First-principles data

## MoSi2-type Cr2Al
SCAN+rVV10 results
density of states N(E) averaged over approximately E_F ± 0.4 eV: 0.700 states/eV per atom

## SrPdMnGe2 (strontium palladium manganese germanide) (space group I-4m2, #119), neutral antisite manganese on the palladium sublattice, periodic cell with 25 atoms
vdW-DF-C09 results
density of states N(E) averaged over approximately E_F ± 0.4 eV: 0.608 states/eV per atom
maximum spin magnetic moment on a single atom: 3.367 μB

## Y2Hf2N3 (yttrium hafnium nitride) (space group C2/m, #12), neutral nitrogen vacancy defect (next to 3 Hf and 3 Y), periodic cell with 35 atoms
HSE06 results
density of states N(E) averaged over approximately E_F ± 0.4 eV: 0.320 states/eV per atom

## V4Co5Pd intermetallic (space group Cm, #8)
r2SCAN results
remark: doubtful
density of states N(E) averaged over approximately E_F ± 0.4 eV: 0.904 states/eV per atom
spin polarization near the Fermi level: -9.34 %
maximum spin magnetic moment on a single atom: 1.260 μB

## HfNb2TiO8 (space group Cmm2), Bi substituting for Ti, 1 in 4
r2SCAN results
density of states N(E) averaged over approximately E_F ± 0.4 eV: 0.300 states/eV per atom
spin polarization near the Fermi level: 72.82 %
M_tot per cell: 7 μB
maximum spin magnetic moment on a single atom: 0.747 μB

## In2TeSe (space group R-3m)
OFR2 results
density of states N(E) averaged over approximately E_F ± 0.4 eV: 0.451 states/eV per atom

## VAu2 intermetallic (space group Cmcm, #63)
PBEsol results
density of states N(E) averaged over approximately E_F ± 0.4 eV: 1.037 states/eV per atom
spin polarization near the Fermi level: 64.33 %
maximum spin magnetic moment on a single atom: 1.468 μB

## Zr7C2N5 (space group P-1, #2), phosphorus at the nitrogen position (site 1 of 3), 1 out of 10
LDA results
density of states N(E) averaged over approximately E_F ± 0.4 eV: 0.305 states/eV per atom

## Pt5Cu3 intermetallic (space group P1, #1), palladium at the platinum position (site 4 of 5), 1 out of 15
r2SCAN results
density of states N(E) averaged over approximately E_F ± 0.4 eV: 0.822 states/eV per atom

## ScZnIn intermetallic (space group P31m, #157), silver at the zinc position (next to 3 In and 6 Sc), 1 out of 9
PBEsol results
density of states N(E) averaged over approximately E_F ± 0.4 eV: 0.637 states/eV per atom

## Co6NiCu3 intermetallic (space group P3m1, #156), palladium at the copper position (site 1 of 3), 16.7% Pd-doped
HSE06 results
density of states N(E) averaged over approximately E_F ± 0.4 eV: 0.315 states/eV per atom
spin polarization near the Fermi level: -25.72 %
M_tot per cell: 25.95 μB
maximum spin magnetic moment on a single atom: 2.190 μB

## Ta2V2GaGe (space group C2/m)
BEEF-vdW results
density of states N(E) averaged over approximately E_F ± 0.4 eV: 0.725 states/eV per atom

## AuIn2 intermetallic (space group P31m, #157), silver at the gold position (site 1 of 2), 1 out of 9
optB88-vdW results
density of states N(E) averaged over approximately E_F ± 0.4 eV: 0.410 states/eV per atom

## Sr6LiMgPd6 intermetallic (space group C2/m, #12)
r2SCAN+SOC results
density of states N(E) averaged over approximately E_F ± 0.4 eV: 0.409 states/eV per atom

## Nb3GaN (niobium gallium nitride) (space group Cmcm, #63)
HSE06 results
density of states N(E) averaged over approximately E_F ± 0.4 eV: 0.368 states/eV per atom

## Sc3SnS2 (scandium tin sulfide) (space group C2/m, #12)
PBEsol results
density of states N(E) averaged over approximately E_F ± 0.4 eV: 0.564 states/eV per atom

## Cr2WMoC4 (chromium tungsten molybdenum carbide) (space group Pmm2, #25), neutral chromium vacancy defect (site 1 of 2), periodic cell with 32 atoms
SG4 results
density of states N(E) averaged over approximately E_F ± 0.4 eV: 0.371 states/eV per atom

## MgMo2Si2 (space group P4/mbm), neutral Mg-on-Mo antisite, 30-atom cell
r2SCAN-L results
density of states N(E) averaged over approximately E_F ± 0.4 eV: 0.272 states/eV per atom

## Ta2W3MoN6 (tantalum tungsten molybdenum nitride) (space group P3m1, #156)
r2SCAN results
density of states N(E) averaged over approximately E_F ± 0.4 eV: 0.590 states/eV per atom

## Hf2Cr3Mn intermetallic (space group R-3m, #166)
r2SCAN+rVV10 results
density of states N(E) averaged over approximately E_F ± 0.4 eV: 0.699 states/eV per atom

## MgYRh intermetallic (space group P31m, #157)
LDA results
density of states N(E) averaged over approximately E_F ± 0.4 eV: 0.549 states/eV per atom

## Ba4BiSe2 (barium bismuth selenide) (space group I4_1/amd, #141), neutral selenium vacancy defect, periodic cell with 28 atoms
AM05 results
remark: doubtful: the average over energy may be far from the value at the Fermi level itself, and can even change the other way
density of states N(E) averaged over approximately E_F ± 0.4 eV: 0.696 states/eV per atom

## Ti5Mo3N4 (space group Pmm2), neutral Ti vacancy (site 2 of 5), 24-atom cell
GAM results
density of states N(E) averaged over approximately E_F ± 0.4 eV: 0.642 states/eV per atom

## Y3SnTe2 (yttrium tin telluride) (space group C2/c, #15), phosphorus at the tellurium position (site 2 of 2), 1 out of 12
PBEsol results
density of states N(E) averaged over approximately E_F ± 0.4 eV: 0.306 states/eV per atom